Simulation summary

SrFe2As2 [#139] by r2SCAN meta-GGA → shear modulus 33 GPa, Young's modulus 83 GPa
Hf2TaW3 [P63/mmc] by r2SCAN meta-GGA → shear modulus 75 GPa, Young's modulus 202 GPa
Ti3GeSi2 [#63] by r2SCAN meta-GGA → shear modulus 91 GPa, Young's modulus 226 GPa
NiWO4 [P2/c] by r2SCAN meta-GGA → shear modulus 75 GPa, Young's modulus 196 GPa
TiV2Ru2 [#139] by r2SCAN meta-GGA → shear modulus 104 GPa, Young's modulus 273 GPa
B2AsP [P3m1] by r²SCAN+rVV10 → shear modulus 155 GPa, Young's modulus 350 GPa
Os3AlSi2 [#164] by r2SCAN meta-GGA → shear modulus 135 GPa, Young's modulus 351 GPa
Cs3Ca2F7 [#123] by r²SCAN+rVV10 → shear modulus 20 GPa, Young's modulus 53 GPa
PtCu2Zn [P4/mmm] by r2SCAN meta-GGA → shear modulus 72 GPa, Young's modulus 190 GPa
AuWSbO6 [#5] by r²SCAN+U → shear modulus 20 GPa, Young's modulus 55 GPa
Pt3Sc2Te3 [Imm2] by r2SCAN meta-GGA → shear modulus 38 GPa, Young's modulus 99 GPa
Al2Si2Te7 [#5] by r2SCAN meta-GGA → shear modulus 12 GPa, Young's modulus 31 GPa